crystal & space group & system & functional & remark & substitutional energy [eV] \\
\hline
CuNbO3 & R-3c & Mo substituting for Nb, 1 in 8 & PW91 & doubtful: it includes the strain energy of another functional's geometry & 2.7 \\
calcium hafnium arsenide (CaHfAs$_2$) & R-3m & substitutional Zr on the Hf site, -0.5% (0001) biaxial strain ({111} of the parent cubic lattice), 1 out of 7 replaced & GGA-PBE & doubtful: it includes the strain energy of another functional's geometry & -0.1 \\
WGeSi & Amm2 & substitutional In on the Ge site (next to 5 Ge and 5 W), site fraction 1/8 & GGA-PBEsol & - & 1.2 \\
NbTaS$_3$Se & P3m1 & substitutional Al on the Nb site, site fraction 1/4 & LDA & doubtful: it includes the strain energy of another functional's geometry & 2.6 \\
α-yttrium dicarbide & - & substitutional Sc on the Y site, site fraction 1/8 & GGA-PBEsol & - & 0.4 \\
MoSeTe & P-6m2 & substitutional As on the Se site, site fraction 1/8 & rVV10 & doubtful: it includes the strain energy of another functional's geometry & 1.2 \\
Al$_2$In$_2$P$_3$As & Pm & substitutional Si on the As site, site fraction 1/4 & GGA-PBEsol & - & 1.6 \\
Zr6AlSn & Pm-3 & Zn substituting for Al, 1 in 4 & GGA-PBEsol & - & 0.6 \\
nickel thallium sulfide (Ni$_2$TlS$_2$) & I4/mmm & substitutional Mn on the Ni site, site fraction 1/10 & MACE-MPA-0 (machine-learned potential) & - & -1.1 \\
tungsten mononitride & P6$_3$mc & substitutional B on the N site, site fraction 1/18 & GGA-PBEsol & - & 1.4 \\
β-tin silicon & I4$_1$/amd & substitutional Pb, site fraction 1/32 & vdW-DF-cx & doubtful: it includes the strain energy of another functional's geometry & 1.1 \\
tungsten molybdenum sulfide (WMoS$_4$) & P-6m2 & substitutional Sc on the W site, site fraction 1/4 & LAK & doubtful: it includes the strain energy of another functional's geometry & 0.0 \\
K2PtS2 & C2/m & Ga substituting for Pt, 1 in 7 & PET-OMat-S (machine-learned potential) & - & 0.7 \\
gallium aluminum antimonide (Ga$_2$Al$_3$Sb$_5$) & C2 & substitutional Si on the Ga site, site fraction 1/6 & GGA-PBEsol & doubtful & 1.2 \\
tantalum niobium nitride (TaNbN$_2$) & P-6 & substitutional B on the N site, site fraction 1/18 & GGA-PBEsol & - & 2.9 \\
zirconium cobalt nickel silicide (Zr$_3$Co$_2$Ni$_2$Si$_5$) & Pmm2 & substitutional Fe on the Co site (next to 6 Si and 2 Zr), site fraction 1/4 & PBE+rVV10L & doubtful: it includes the strain energy of another functional's geometry & 0.4 \\
ZnHgSeTe & R3m & substitutional In on the Zn site, site fraction 1/7 & MACE-MPA-0 (machine-learned potential) & - & 0.3 \\
PbSiGe$_2$ & R3m & substitutional Sn on the Pb site, site fraction 1/7 & SCAN & doubtful: it includes the strain energy of another functional's geometry & -0.5 \\
SnSeO$_4$ & Pnma & substitutional Bi on the Sn site, site fraction 1/4 & GGA-PBEsol & doubtful & 0.8 \\
SnGeO$_4$ & P2/c & substitutional N on the O site (next to 1 Ge and 2 Sn), site fraction 1/16 & GGA-PBEsol & - & 4.4 \\
gallium bismuth antimonide (Ga$_4$Bi$_3$Sb) & I4mm & substitutional S on the Bi site (site 2 of 2), site fraction 1/12 & GGA-PBE & - & -0.7 \\
intermetallic ScCd$_3$ & P6$_3$/mmc & substitutional Mn on the Sc site, site fraction 1/6 & GGA-PBE & doubtful: it includes the strain energy of another functional's geometry & 1.7 \\
intermetallic CoAgAl & P3m1 & substitutional Pb on the Ag site, site fraction 1/9 & GGA-PBEsol & - & 0.6 \\
SnSi$_6$C & P1 & substitutional Mg on the Sn site, site fraction 1/4 & MACE-MPA-0 (machine-learned potential) & doubtful & 0.1 \\